{"formula": "Cs2NaInF6", "sg": "Fm-3m", "case": "(100)-oriented surface, half a layer of Cs termination above F", "xc": "DFT (r2SCAN)", "surface energy σ [J/m^2]": 0.40}
{"formula": "Zr4CuO2", "sg": "Cmcm", "case": "(100)-oriented surface, Zr4CuO2 termination above Zr4CuO2", "xc": "DFT (r2SCAN)", "surface energy σ [J/m^2]": 1.86}
{"formula": "Cs2GeSe4", "sg": "C2/m", "case": "(110)-oriented surface, Cs termination above Se", "xc": "r²SCAN+rVV10", "surface energy σ [J/m^2]": 0.23}
{"formula": "NdYbS3", "sg": "Cmcm", "case": "(100)-oriented surface, NdYbS3 termination above NdYbS3", "xc": "DFT (r2SCAN)", "surface energy σ [J/m^2]": 1.11}
{"formula": "Y9Al3O2", "sg": "P-3m1", "case": "(10-10)-oriented surface, half a layer of Y termination above YAlO, 2 Y and YAl", "xc": "DFT (r2SCAN)", "surface energy σ [J/m^2]": 1.14}
{"formula": "Y4CN", "sg": "Imma", "case": "(110)-oriented surface, Y4CN termination above Y4CN", "xc": "DFT (r2SCAN)", "surface energy σ [J/m^2]": 0.97}
{"formula": "ZnCrN2", "sg": "Pna21", "case": "(010)-oriented surface, ZnCrN2 termination above ZnCrN2 and N", "xc": "DFT (r2SCAN)", "surface energy σ [J/m^2]": 1.58}
{"formula": "BaMg2Ag4", "sg": "I4/mmm", "case": "(101) surface, ending in half a plane of Ba over Mg", "xc": "DFT (r2SCAN)", "surface energy σ [J/m^2]": 0.76}